Simulation summary

monoclinic La4Au3Ag (Pm), Hf_La center (site 4 of 4), sublattice concentration 1/16 by PBEsol => ΔE_sub 1.16 eV
monoclinic Pt3In (C2/m), Pb_In center, sublattice concentration 1/8 by r2SCAN => ΔE_sub 1.51 eV
triclinic BaSrCu (P1), Au_Cu center (site 2 of 2), sublattice concentration 1/12 by PBEsol => ΔE_sub -1.31 eV
NaPt3O4 (Pm-3n), Mn substituting for Pt, 1 in 12 by LDA (remark: doubtful: it includes the strain energy of another functional's geometry) => ΔE_sub -1.89 eV
Fr2YInI6 (Fm-3m), Cl substituting for I, 1 in 24 by r2SCAN => ΔE_sub -0.83 eV
cubic Ta6GaSb (Pm-3), Mo_Ta center, sublattice concentration 1/24 by HSE06 (remark: doubtful: it includes the strain energy of another functional's geometry) => ΔE_sub -0.17 eV
wolframite InTaO4 (P2/c), Pt substituting for Ta, 1 in 4 by PBEsol => ΔE_sub 9.54 eV
HfZrMoN3 (P63mc), C substituting for N (next to 3 Hf and 3 Mo), 1 in 24 by HSE06 => ΔE_sub 0.33 eV
NaMgLaWO6 (C2/m), Sr substituting for Na, 1 in 4 by PBEsol => ΔE_sub -1.27 eV
orthorhombic NbMo11Al4 (Amm2), Cd_Al center (next to 11 Mo and 1 Nb), sublattice concentration 1/8 by PET-MAD-S 1.6 (machine-learned potential) => ΔE_sub 2.52 eV
orthorhombic zirconium pentatelluride (ZrTe5) (Cmcm), Sn_Zr center, sublattice concentration 1/6 by r2SCAN+D3(BJ) (remark: doubtful) => ΔE_sub 4.37 eV
trigonal ordered Sn0.3125Ge0.3125Si0.375 (P3m1), In_Ge center (site 5 of 5), sublattice concentration 1/15 by PET-OMat-S (machine-learned potential) => ΔE_sub 0.35 eV
tetragonal Nb2WCo9 (P4/mmm), Ta_Nb center, sublattice concentration 1/8 by r2SCAN => ΔE_sub -0.30 eV
rhombohedral Ti6NbMoC4 (R3m), Pb_Ti center (site 1 of 2), sublattice concentration 1/12 by SevenNet-l3i5 (machine-learned potential) => ΔE_sub 3.27 eV
tetragonal Be12Fe (I4/mmm), Pt_Fe center, sublattice concentration 1/4 by LDA (remark: doubtful: it includes the strain energy of another functional's geometry) => ΔE_sub -0.74 eV
tetragonal Rh3Cu (I4/mmm), Ag_Cu center, sublattice concentration 1/8 by PBEsol => ΔE_sub 0.87 eV
hexagonal LaCu2Ga3 (P6/mmm), Sn_Ga center, sublattice concentration 1/18 by PBEsol => ΔE_sub 0.45 eV
monoclinic Ba2ZnBi2 (C2/c), Sn_Bi center, sublattice concentration 1/12 by LDA (remark: doubtful: it includes the strain energy of another functional's geometry) => ΔE_sub 0.70 eV
orthorhombic Hf4FeCu3 (Pmmm), Cd_Cu center (next to 4 Cu, 2 Fe and 8 Hf), sublattice concentration 1/12 by HSE06 (remark: doubtful: the cells may differ in a second way, such as a distortion that only some of them made, so their differences needn't come from the stated change) => ΔE_sub 0.60 eV
triclinic Bi4Ta2O11 (P-1), P_O center (site 4 of 11), sublattice concentration 1/22 by r2SCAN+D3(BJ) => ΔE_sub 5.64 eV
orthorhombic Y2S2Se (Immm), As_S center, sublattice concentration 1/14 by LDA (remark: doubtful: it includes the strain energy of another functional's geometry) => ΔE_sub 3.50 eV
chalcopyrite CdGeP2 (I-42d), Co substituting for Ge, 1 in 8 by optPBE-vdW => ΔE_sub 0.87 eV
cubic Hf4BC3 (Pm-3m), O_B center, sublattice concentration 1/4 by r2SCAN => ΔE_sub -5.94 eV
trigonal Sc6Sn2Si (P31m), Nb_Sc center (12-fold site), sublattice concentration 1/18 by SOGGA (remark: doubtful: it includes the strain energy of another functional's geometry) => ΔE_sub 0.50 eV
K2AuP (Cmcm), Hg substituting for Au, 1 in 8 by r2SCAN (remark: doubtful) => ΔE_sub 1.48 eV
rhombohedral MgCrO3 (R-3), Bi_Cr center, sublattice concentration 1/8 by r2SCAN+rVV10 (remark: doubtful: it includes the strain energy of another functional's geometry) => ΔE_sub 3.27 eV
triclinic Ta3Nb2TiC6 (P-1), B_C center (next to 2 Nb, 3 Ta and 1 Ti), sublattice concentration 1/12 by r2SCAN+SOC (remark: doubtful: it includes the strain energy of another functional's geometry) => ΔE_sub 0.27 eV
tetragonal Ru2Al3 (I4/mmm), Cu_Ru center, sublattice concentration 1/10 by r2SCAN => ΔE_sub 1.37 eV
triclinic BiSb3Se4Te2 (P1), Sn_Sb center (site 2 of 3), sublattice concentration 1/9 by BEEF-vdW => ΔE_sub -0.07 eV
KNaCdSnS4 (I-4), Ga substituting for Cd, 1 in 4 by PBEsol => ΔE_sub 0.82 eV
K3NaCu2P2 (Pm), Ba substituting for K (site 2 of 3), 1 in 12 by LDA (remark: doubtful: it includes the strain energy of another functional's geometry) => ΔE_sub -0.27 eV
monoclinic In4Ga4SSe7 (Cm), Sn_Ga center (site 1 of 4), sublattice concentration 1/8 by r2SCAN+D3(BJ) => ΔE_sub 1.50 eV